First-principles data

MACE-MPA-0 (machine-learned potential) gives Hg$_3$Zn$_5$S$_5$Se$_3$ (space group P3m1) a bulk modulus B of 54 GPa. LDA gives Hg$_3$ZnSe$_2$Te$_2$ (space group R3m) a bulk modulus B of 66 GPa. PET-OMat-S (machine-learned potential) predicts that NiAuAgSn2 (space group P3m1) has a bulk modulus B of 84 GPa. MACE-MPA-0 (machine-learned potential) predicts that Ru9Pt (space group P-6m2) has a bulk modulus B of 335 GPa. rev-vdW-DF2 gives BiSF (space group P6$_3$mc) a bulk modulus B of 55 GPa. r2SCAN+D3(BJ) gives Ge$_3$SSe$_5$ (space group P31m) a bulk modulus B of 38 GPa. PBEsol gives TiMnPd$_6$ (space group P4/mmm) a bulk modulus B of 193 GPa. MACE-MPA-0 (machine-learned potential) gives Ta$_4$Fe$_2$NiPtSn$_4$ (space group I-4) a bulk modulus B of 195 GPa.